DFT results

According to r²SCAN on r²SCAN+rVV10 geometries, Zn substituting for Ga at the 180° domain wall on (21-30) in wurtzite GaN (IDB* inversion domain boundary, kinks every 2½ unit cells, wall step by motion of these kinks, defect charge -1, 1 defect per 87 Å² of wall) (remark: not checked against measurements) has a clean-wall barrier for an equal wall area of 1.135 eV. According to LDA on r²SCAN+rVV10 geometries, Cd substituting for Al at the 180° domain wall on (11-20) in wurtzite AlN (armchair-type IDB, defect with net charge -1e, defect coverage of one per 107 Å², planar wall displacement) (remark: not checked against measurements) has a clean-wall barrier for an equal wall area of 1.946 eV. According to LDA on r²SCAN+rVV10 geometries, Be substituting for Ga at the 180° domain wall on (21-30) in wurtzite GaN (IDB* inversion domain boundary, kinks every 2½ unit cells, wall step by motion of these kinks, defect charge -1, 1 defect per 87 Å² of wall) (remark: not checked against measurements) has a clean-wall barrier for an equal wall area of 1.146 eV.